First-principles data

According to r²SCAN, the neutral S vacancy (V_S) (next to 3 Ta) in S4TaW (P-6m2) (24-atom cell) has a density of states within about 0.4 eV of the Fermi energy of 0.215 states/eV per atom. According to r²SCAN, a neutral P-on-Y antisite (P_Y) (site 3 of 3) in InP6Sc2Y3 (P3m1) (48-atom cell) has a density of states within about 0.4 eV of the Fermi energy of 0.167 states/eV per atom. According to GGA-PBE, a Sb-on-Si substitution (Sb_Si) (site 4 of 4) in C8NbSi4Ta3 (P3m1) (25% Sb) has a density of states within about 0.4 eV of the Fermi energy of 0.274 states/eV per atom. At the GFN1-xTB (tight binding) level, C5MoSi4 (P3m1) shows a density of states within about 0.4 eV of the Fermi energy of 0.216 states/eV per atom. At the GGA-PBEsol level, the neutral Ge vacancy (V_Ge) in GeSi3 (R-3) (32-atom cell) shows a density of states within about 0.4 eV of the Fermi energy of 0.204 states/eV per atom. At the GGA-PBEsol level, NbTa2Te6 (C2/m) shows a density of states within about 0.4 eV of the Fermi energy of 0.390 states/eV per atom. According to r²SCAN, a Mo-on-Fe substitution (Mo_Fe) (site 1 of 2) in B4CoFe2Ni (Pm) (1 in 8) (remark: doubtful) has a density of states within about 0.4 eV of the Fermi energy of 0.466 states/eV per atom, a spin polarization near the Fermi level of -10.21 %, a cell spin magnetic moment of 9.029 μB and a largest on-site spin moment of 1.883 μB. At the GGA-PBE level, an isolated sheet of S8VWZr2 (remark: not the ground state) shows a density of states within about 0.4 eV of the Fermi energy of 0.514 states/eV per atom and a spin polarization near the Fermi level of 29.80 %. At the GGA-PBE level, MoS8SnTiW (P-1) shows a density of states within about 0.4 eV of the Fermi energy of 0.464 states/eV per atom and a highest Gamma-point phonon wavenumber of the calculated cell of 362.3 cm⁻¹. According to r²SCAN, NaLi5 (P-62m) has a density of states within about 0.4 eV of the Fermi energy of 0.446 states/eV per atom and a mixing enthalpy (reference states: Na and Li, both in space group P63/mmc) of 29.44 meV/atom. At the GGA-PBEsol level, the neutral Nb vacancy (V_Nb) (site 3 of 4) in Hf3N8Nb5 (Pmm2) (32-atom cell) shows a density of states within about 0.4 eV of the Fermi energy of 0.295 states/eV per atom. At the MS2 level, a Ga-on-Nb substitution (Ga_Nb) in C4NbSi3 (P3m1) (1 in 4) shows a density of states within about 0.4 eV of the Fermi energy of 0.137 states/eV per atom. According to GGA-PBEsol, the neutral C vacancy (V_C) in CSi5 (Imm2) (30-atom cell) (remark: doubtful: the average over energy may be far from the value at the Fermi level itself, and can even change the other way) has a density of states within about 0.4 eV of the Fermi energy of 0.139 states/eV per atom. At the PBE+D3(BJ) level, the neutral Sn vacancy (V_Sn) in S4SnTa (P-3m1) (24-atom cell) shows a density of states within about 0.4 eV of the Fermi energy of 0.640 states/eV per atom. At the DFT-LDA level, Al2Ga2N3P (P3m1) shows a density of states within about 0.4 eV of the Fermi energy of 0.063 states/eV per atom. According to GGA-PBEsol, a Sc-on-W substitution (Sc_W) in TaTe4W (P-6m2) (11.1% Sc) has a density of states within about 0.4 eV of the Fermi energy of 0.506 states/eV per atom. According to DFT-LDA, PdSiW (P-62m) has a density of states within about 0.4 eV of the Fermi energy of 0.620 states/eV per atom. At the GGA-PBEsol level, a neutral Mg vacancy in Mg2Ni3Ga (R-3m) (24-atom cell) shows a density of states within about 0.4 eV of the Fermi energy of 0.605 states/eV per atom. According to GGA-PBEsol, Mo3W (Immm) has a density of states within about 0.4 eV of the Fermi energy of 0.594 states/eV per atom. At the r²SCAN level, a substitutional Mn atom (Mn_Co) in alpha-Co (P63/mmc) (1 in 36) shows a density of states within about 0.4 eV of the Fermi energy of 0.810 states/eV per atom, a spin polarization near the Fermi level of -67.04 % and a largest on-site spin moment of 3.120 μB. According to GGA-PBE, AsTa (P-6m2) (under +1.5% of biaxial strain in the (0001) plane) has a density of states within about 0.4 eV of the Fermi energy of 0.204 states/eV per atom. At the GGA-PBEsol level, an Al-on-Sn substitution (Al_Sn) in Ge3Si2Sn (P3m1) (1 in 4) shows a density of states within about 0.4 eV of the Fermi energy of 0.103 states/eV per atom. At the GGA-PBEsol level, a C-on-N substitution (C_N) in AlHfN (Pmn21) (25% C) shows a density of states within about 0.4 eV of the Fermi energy of 0.182 states/eV per atom. At the GGA-PBE level, the neutral Ni vacancy (V_Ni) in FeNi4 (I4/m) (30-atom cell) shows a density of states within about 0.4 eV of the Fermi energy of 1.163 states/eV per atom, a spin polarization near the Fermi level of -60.73 %, a cell spin magnetic moment of 31.1 μB and a largest on-site spin moment of 2.851 μB. According to LAK, a Pb-on-Ta substitution (Pb_Ta) (3-fold site) in N3NbTa2 (P-6) (1 in 12) has a density of states within about 0.4 eV of the Fermi energy of 0.141 states/eV per atom. At the GGA-PBEsol level, As2Mo (C2/m) shows a density of states within about 0.4 eV of the Fermi energy of 0.386 states/eV per atom. According to r²SCAN, a Ga-on-Pb substitution (Ga_Pb) in PbS2Ta (P63/mmc) (25% Ga) has a density of states within about 0.4 eV of the Fermi energy of 0.319 states/eV per atom. At the PBE+D3(BJ) level, a P-on-Se substitution (P_Se) (next to 3 W) in Se4TaW (P-6m2) (under +0.5% of biaxial strain in the (0001) plane, 1 in 16) (remark: doubtful) shows a density of states within about 0.4 eV of the Fermi energy of 0.448 states/eV per atom. At the DFT-LDA level, IrO4Ti (Cmmm) shows a density of states within about 0.4 eV of the Fermi energy of 0.357 states/eV per atom. At the GFN1-xTB (tight binding) level, Mo3Nb2S6Se6W (P-62m) (remark: doubtful: it relaxed to a cell whose proportions differ from the given one's by over 8%) shows a density of states within about 0.4 eV of the Fermi energy of 0.482 states/eV per atom, a highest Gamma-point phonon wavenumber of the calculated cell of 366.6 cm⁻¹ and a formation energy referenced to the P-6m2 phases of WMoS2Se2 and NbMoS2Se2 of -2.929 meV/atom. At the rev-vdW-DF2 level, an I-on-Se substitution (I_Se) (site 1 of 3) in HfPtSe3Te (Pm) (16.7% I) shows a density of states within about 0.4 eV of the Fermi energy of 0.444 states/eV per atom. At the r2SCAN+D3(BJ) level, Nb substituting for W (site 2 of 4) in W2SeTe3 (Pm) (12.5% Nb) shows a density of states within about 0.4 eV of the Fermi energy of 0.277 states/eV per atom.